## trigonal hafnium zirconium selenide Hf2ZrSe6 (space group P-3m1), (0001) plane strained biaxially by -3%
HSE06 results
remark: doubtful: the step to a band edge, which was taken from another method's bands, may not hold here
theoretical bandgap: 0.29 eV

## cubic calcium titanium oxide
HSEsol results
theoretical bandgap: 3.33 eV
experiment: CaTiO3 (Pnma): band gap 3.49 eV